Simulation summary

crystal & system & functional & remark & result \\
\hline
hydroxylated hexagonal La2O3(0001) with a surface OH concentration of 10.0 × 10¹⁴ cm⁻² & reaction OH* + H2S → SH* + H2O (surface group's replacement), 1.20 nm² cell & HSE06-D3(BJ)//r2SCAN+rVV10 & not checked against measurements; no saddle was found; the barrier from the intact adsorbed state is unknown; the product isn't quite the equation's & overall barrier (largest rise from any state to a later one, desorption included) 0.32 eV \\
a shorted capacitor of polar (Pca21) ZrO2 (001) between Ir(110) electrodes & 8 cation planes thick, fcc Ir strained to fit the film, abrupt single-domain model, polarization counted from cubic fluorite, polarized from bottom to top, with one O moved from the film's outermost layer into the electrode at the top interface, one per 80 Å², neutral cell, planes counted from the interface that the polarization points away from & r2SCAN+rVV10 & not checked against measurements; an electrode reconstructed; the defect may be spread over several sites & density of states at the Fermi level in cation plane 1 0.042 per eV per cation; density of states at the Fermi level in cation plane 2 0.0032 per eV per cation; density of states at the Fermi level in cation plane 3 0.00017 per eV per cation; density of states at the Fermi level in cation plane 4 1.2e-05 per eV per cation; density of states at the Fermi level in cation plane 5 2.4e-05 per eV per cation; density of states at the Fermi level in cation plane 6 0.00030 per eV per cation \\
NaCl-type GaN with 4.17% Ca and 4.17% Ge substitution on the cation sublattice & stress-free, one quasi-random Ga44Ca2Ge2N48 cell & DFT (LDA) & not checked against measurements & lattice constant a 4.210 Å \\
Mo(110) surface with a 1/2 ML (2×1) oxygen overlayer in threefold sites & surface Mo atom (bonded to O and 10 Mo, and to Cl of the adsorbate; 1.0 Å below the adsorbate-free surface's top heavy atom; one of 2 alike) beside intact adsorbed HfCp2Cl2, coverage 0.89 per nm² & RPBE ΔSCF on r2SCAN+rVV10 geometries & its lab check passed, but had no case like this & core-level Mo 3d5/2 binding energy (from the Fermi level, calibrated to one measured line) 228.04 eV; core-level Mo 3d5/2 binding-energy shift (relative to the substrate's own line) 0.15 eV \\
non-crystalline Ga-Zn oxide of metal composition Ga:Zn = 1:5 & Zn atom (with a share of the trapped electrons; neighbours O at 1.92 and 2.07 Å; nearest metal Zn at 2.42 Å; 2.49 Å from the defect) at interstitial H (charge -1; as a hydroxyl; nearest metals Zn at 2.5 Å, Zn at 2.5 Å, Zn at 2.6 Å, Zn at 2.6 Å and Zn at 2.9 Å) & LAK ΔSCF on r2SCAN geometries & not checked against measurements; a learned potential made the glass; it may ionize in a larger cell; metals trap two of the electrons, and in HSE06 such forms are almost never as stable as charge +1; includes a lasting rearrangement of the glass; without the cell's charged background, about 0.2 eV higher per unit of positive charge & core-level Zn 2p binding-energy shift (relative to its element's mean in the defect-free film) 0.07 eV \\
clean m-HfO2(001) & surface O atom (bonded to 2 Hf, and to Ta of the adsorbate; 0.2 Å above the adsorbate-free surface's top heavy atom; one of 2 alike) beside reacted TaCl5 (split into Cl4Ta (on Hf and O) and Cl (on Hf)), coverage 0.95 per nm² & r2SCAN+rVV10 & the surface is metastable, as it has a lower form; other products may be lower & shortest bond length O-Hf 2.13 Å; longest bond length O-Hf 2.15 Å; bond length O-Ta (to the adsorbate) 2.03 Å \\
non-crystalline Ga-Zn oxide of metal composition Ga:Zn = 1:1 & O atom (neighbours Ga at 1.83 Å (which has 4 O), Zn at 1.89 Å (4 O), Ga at 1.90 Å (5 O)), defect-free, quenched sample 4, 1 eV broadening, energy scale calibrated to ZnO's measured peak & LAK with a full core hole on r2SCAN geometries & not checked against measurements; a learned potential made the glass & peak cross-section of the O K-edge absorption (1st of 5 peaks) 0.91 Mb; peak cross-section of the O K-edge absorption (2nd of 5 peaks) 0.86 Mb; peak cross-section of the O K-edge absorption (3rd of 5 peaks) 1.01 Mb; peak cross-section of the O K-edge absorption (4th of 5 peaks) 0.64 Mb; peak cross-section of the O K-edge absorption (5th of 5 peaks) 0.46 Mb \\
α-cristobalite SiO2 (101) with silanol number αOH = 4.9 nm⁻² (single silanols) & N atom (in a molecule with no bond to the surface; bonded to 2 C and Si; accepting an H bond from O) of intact adsorbed SiH3(NMe2), coverage 0.61 per nm² & r2SCAN ΔSCF on r2SCAN+rVV10 geometries & not checked against measurements & core-level N 1s binding-energy shift (relative to N bonded to 2 C and Si in gaseous SiH3(NMe2)) 0.43 eV; initial-state part of the N 1s shift (relative to N bonded to 2 C and Si in gaseous SiH3(NMe2)) 1.21 eV; final-state (screening) part of the N 1s shift (relative to N bonded to 2 C and Si in gaseous SiH3(NMe2)) -0.78 eV \\
zircon-type hafnium silicate & Hf-site Y paired with Si-site P, charge -1, spin 1/2, about C1 symmetry, nucleus: P with 4 O at 1.58 to 1.68 Å, part of the defect and with the most spin & DFT-HSE06 & this charge is never the stable one; the isotropic part lacks core polarization & isotropic ³¹P hyperfine coupling a 2857 MHz; axial ³¹P hyperfine coupling b (A∥ = a + 2b) 134 MHz \\
bare β-Si3N4(0001) & reaction SiH2(NEt2)2 → SiH2(NEt2)* + NEt2* (dissociative adsorption), 1.50 nm² cell & HSE06-D3(BJ)//r2SCAN+rVV10 & r2SCAN+rVV10 missed its lab check on barriers & activation barrier (from the adsorbed state) 2.89 eV; transition-state energy (relative to the separated reactants) -1.36 eV \\
ZrCl4 adsorbed on GaAs(110), with one OH on each top Ga and one H on each top As & coverage 0.74 per nm², reacted: split into ZrCl3 (on O) and Cl (on Ga), 1 Zr-Cl bond opened & ωB97M-V//r2SCAN+rVV10 & not checked against measurements; the surface is metastable, as it has a lower form; other products may be lower & reactive adsorption energy from the gas (negative if exothermic) -2.21 eV \\
amorphous InGaZnO_x (In/Ga/Zn molar ratio 2/3/1) & O atom (neighbours In at 2.08 Å (which has 5 O), In at 2.08 Å (6 O), Zn at 2.15 Å (5 O), In at 2.50 Å (5 O); 3.76 Å from the defect) at an O vacancy (charge 0; the missing O was bonded to 3 In and 1 Ga; nearest metals In at 1.7 Å, In at 2.3 Å, Ga at 2.5 Å, Ga at 2.8 Å and In at 2.8 Å) & HSE06 ΔSCF on r2SCAN geometries & not checked against measurements; a learned potential made the glass & core-level O 1s binding-energy shift (relative to its element's mean in the defect-free film) -0.96 eV \\